Calculated properties

r2SCAN+rVV10 run on amorphous SiO2 with 4.1 OH/nm², tricarbonyl(trimethylenemethane)ruthenium adsorbed on a full inhibitor layer of (dimethylamino)trimethylsilane (bound by SiMe3(NMe2) + H* → SiC3H9* + C2H7N; 2.8 per nm²), less one molecule per cell,, 1.45 nm² surface unit cell (remark: one patch of a glass that a learned potential made; the slab has a lower form) finished: shortest hydrogen–silicon distance, from the molecule to the surface = 3.04 angstrom, height of the precursor's Ru relative to the undisturbed layer's topmost non-H atom = 0.5 angstrom, Q_Bader(adsorbate) = -0.01 e